Computed values

Q: What does DFT-r2SCAN give for CaPt4In6 (P-6m2, hexagonal)?
A: The unscreened intraband plasma energy is 5.04 eV, the smallest principal Drude plasma energy ħω_p is 4.00 eV, the lowest plasmon energy is 11.78 eV, the plasmonic figure of merit −ε′/ε″ at 633 nm is 0.86, the αs (opaque sample) is 30 % and the visible light transmittance of a 10 nm film is 32 %.

Task: estimate the DFT-r2SCAN result for MnFe6Ge6 (Immm, orthorhombic).
Answer: theoretical band-gap energy 0.00 eV

Task: estimate the DFT-r2SCAN result for ordered Ti2Ga0.5Al2.5 (P4/m, tetragonal).
Answer: titanium 3d density of states at the Fermi energy per eV per titanium atom 1.07, gallium 4s density of states at the Fermi energy per eV per gallium atom 0.010, gallium 4p density of states at the Fermi energy per eV per gallium atom 0.18 and aluminum 3p density of states at the Fermi energy per eV per aluminum atom 0.17

Task: estimate the DFT-r2SCAN result for CaNi6B4 (P-3m1, trigonal).
Answer: nearest-neighbour B–B distance 1.76 Å, nearest-neighbour bond length d(Ni–B) 2.01 Å and nearest-neighbour bond length d(Ca–Ni) 3.04 Å